Calculated properties

The reaction B(CH3)3(g) → B(CH3)2* + CH3* (dissociative adsorption) at the two atoms of one dimer (bare Si and bare Si) on H-terminated Si(001)-2×1 (except at the reaction site) (cell area 2.36 nm²) was studied in transition-state theory on HSE06-D3(BJ)//r²SCAN+rVV10 with a ωB97M-V cluster correction (remark: r2SCAN+rVV10 missed its lab check on barriers), where its log10 of the rate of crossing the barrier in s⁻¹ (from the gas at 1 Torr, per free site, 400 °C) equals 2.2, its log10 of the rate of crossing the barrier in s⁻¹ (from the gas at 1 Torr, per free site, 600 °C) equals 1.7, its log10 of the rate of crossing the barrier in s⁻¹ (from the gas at 1 Torr, per free site, 800 °C) equals 1.5 and its log10 of the rate of crossing the barrier in s⁻¹ (from the gas at 1 Torr, per free site, 1000 °C) equals 1.3.